Compound	Space group	Case	Theory	Remark	Result
rutile GeO2	No. 136	interstitial hydrogen atom, defect charge +1, concentration 1e20 cm⁻³, carrier-phonon scattering not included	PBEsol (partly with r²SCAN force constants) + T-matrix and Boltzmann transport	the same calculation in r2SCAN missed its lab check on dopants that give free carriers; the defect's scattering is probably a little low	lattice thermal conductivity at 300 K (perpendicular to c) 34.1 W/(m K); lattice thermal conductivity at 300 K (along c) 55.3 W/(m K)
amorphous indium zinc oxide with an atomic In:Zn ratio of 1:5	-	O atom (bonded to 1 In and 3 Zn at 1.94 to 2.24 Å) (the higher in coupling of 2 such), quenched structure 5, no defects	LAK on r²SCAN geometries	such values missed their lab check; a learned potential made the glass	quadrupole coupling C_Q of ¹⁷O -1.63 MHz
reaction Al(CH3CH(CH2)CH3)(MeCp)* → Al(CH3CH(CH2)CH3)* + (MeCp)* on Al/Sc-terminated Al3Sc(111)	-	-	r²SCAN+rVV10//rev-vdW-DF2	the same calculation in rev-vdW-DF2 missed its lab check; no saddle, as the path falls straight to the products	energy of the proposed path's top above the adsorbed reactant 0.06 eV
freestanding AlN thin film with (10-10) orientation and 6 cation layers derived from the wurtzite structure (P63mc)	-	unpassivated slab, 3×2 in-plane supercell, 1 In in place of Al per 92 Å², dopants in the second cation plane	LDA on r²SCAN+rVV10 geometries	not checked against measurements	solution energy (taking up wurtzite InN and giving off wurtzite AlN) 0.364 eV per In; change on doping in the vacuum-level step (face near the dopants minus far face) -0.07 eV
RuCl4 adsorbed on the Ru(0001) surface precovered with 7.9 × 10^14 CO/cm²	-	1.02 nm² surface supercell	rev-vdW-DF2	this method missed its lab check on clean surfaces	adsorption energy (negative if bound) -4.24 eV
the reaction O2* → 2 O* on Ir(211) precovered with 1.6 (MeCp) per nm²	-	1.82 nm² cell	harmonic transition-state theory on r²SCAN+rVV10//rev-vdW-DF2	the same calculation in rev-vdW-DF2 missed its lab check on clean surfaces' barriers; no saddle was found on the path	log10 of the backward rate constant in s⁻¹ (300 °C, per site at unit coverages) -11.2
monoclinic HfO2	P21/c	Lu on Hf's site next to Sn on Hf's site, charge 0, spin 1/2, about C1 symmetry, nucleus: Hf with 7 O at 2.03 to 2.21 Å, 2.21 Å from the atom with the most spin	HSE06	the isotropic part lacks core polarization	isotropic ¹⁷⁷Hf hyperfine coupling a -9.87 MHz; axial ¹⁷⁷Hf hyperfine coupling b (A∥ = a + 2b) -0.48 MHz
Al(111)/w-Al0.86B0.14N(0001)/Al(111) capacitor in short circuit	-	film thickness: 8 cation planes, alloy order: zigzag minority-cation chains, electrodes: fcc Al strained to the film, interfaces: abrupt, single domain, plane order: tail to head of P	r²SCAN+rVV10	not checked against measurements; the electrode is strained by up to 5.2%; an electrode reconstructed	out-of-plane polar cation-anion offset in cation plane 1 0.55 Å; out-of-plane polar cation-anion offset in cation plane 2 0.56 Å; out-of-plane polar cation-anion offset in cation plane 3 0.56 Å; out-of-plane polar cation-anion offset in cation plane 4 0.56 Å; out-of-plane polar cation-anion offset in cation plane 5 0.56 Å; out-of-plane polar cation-anion offset in cation plane 6 0.56 Å
wurtzite GaN	P63mc	Mn on Ga's site next to interstitial F, charge -1, spin 2, about Cs symmetry, nucleus: Ga with 4 N at 1.89 to 1.96 Å, 3.23 Å from the atom with the most spin, mean of 2 alike	HSE06	-	quadrupole coupling eQVzz/h of ⁶⁹Ga -11.4 MHz; field-gradient asymmetry η 0.23; net spin on the atom (in its Voronoi cell) 0.006 electrons; net s spin on the atom (in its PAW sphere) 0.002 electrons; net p spin on the atom (in its PAW sphere) 0.003 electrons; net d spin on the atom (in its PAW sphere) 0.002 electrons
C on O's site with added H near the interface of amorphous HfO2 on amorphous In3GaZn2O8	-	2.5 Å into the amorphous In3GaZn2O8 from interface 1	HSE06	one site in one model; shallow levels aren't counted; the passivant doesn't stay bonded at the defect; includes a wider rearrangement of the stack; its depth differs with its charge	stable charge with the Fermi level at the VBM of amorphous In3GaZn2O8 7 e; stable charge with the Fermi level at the CBM of amorphous In3GaZn2O8 5 e
Ba-doped monoclinic Hf0.5Zr0.5O2 (P21/c) with Ba on 3.12% of cation sites and charge-compensating vacancies on 1.56% of O sites	-	ε_xx = ε_yy = +1% referred to the polar phase's (111) plane, this phase's own lowest-energy orientation, one SQS realization, Zr16Hf15BaO63	r²SCAN+rVV10	-	mean bond length of Ba 2.580 Å
rock salt ZnO with Li on 16.7% of the cation sites and Al on 16.7% of the cation sites	-	stress-free, one quasi-random Zn32Li8Al8O48 cell	r²SCAN+rVV10	-	mean Bader charge of Zn 1.33 e; mean Bader charge of Al 2.59 e; mean Bader charge of Li 0.90 e; mean Bader charge of O -1.47 e